First-principles data

Ba4TiSn3Si12O36 in P312
functional: DFT-HSE06
calculated energy band gap: 5.30 eV

rhombohedral SrNiCuGa in R3m
functional: DFT-r2SCAN
bare plasma frequency ω_pl: 5.52 eV
root mean square (RMS) electron velocity on the Fermi surface: 6.90 ×10⁵ m/s
product of resistivity and mean free path: 12.0 ×10⁻¹⁶ Ω m²
lowest Drude plasma frequency: 2.70 eV
max. plasma freq.: 6.49 eV
resistivity × MFP along the best axis: 8.96 ×10⁻¹⁶ Ω m²

tetragonal AgCuIn₂Te₄ in I4̄
functional: r2SCAN+rVV10
V_zz at the Ag nucleus: -0.45 ×10²¹ V/m²
asymmetry parameter η of the Ag EFG tensor: 0.00
V_zz at the Cu nucleus: 0.56 ×10²¹ V/m²
asymmetry parameter η of the Cu EFG tensor: 0.00
size of the Cu NMR quadrupolar coupling C_Q: 2.98 MHz
highest-frequency Cu NQR line: 1.49 MHz

tetragonal RbK₂Ni₂F₇ in I4/mmm
functional: DFT-HSE06
calculated minimum direct band gap: 6.30 eV

monoclinic Na₂CeGeTe₄ in P2/m
functional: r2SCAN+rVV10 shifted to the HSE06 gap
refractive index (589 nm, 49° from c): 3.05
n (λ = 589 nm, E at 30° to a): 3.19
b-axis refractive index at 589 nm: 3.36

monoclinic K₂PuO₃ in C2/m
functional: DFT-HSE06
calculated minimum direct band gap: 2.88 eV

orthorhombic La₂YbH₈ in Immm
functional: DFT-r2SCAN
shortest Yb–H distance: 2.22 Å
H–H nearest-neighbor distance: 2.34 Å
shortest La–H distance: 2.38 Å

tetragonal HfRuIr₆ in P4/mmm
functional: DFT-r2SCAN
bare plasma frequency ω_pl: 5.56 eV
root mean square (RMS) electron velocity on the Fermi surface: 4.79 ×10⁵ m/s
product of resistivity and mean free path: 8.13 ×10⁻¹⁶ Ω m²
lowest Drude plasma frequency: 5.53 eV
max. plasma freq.: 5.57 eV
resistivity × MFP along the best axis: 8.05 ×10⁻¹⁶ Ω m²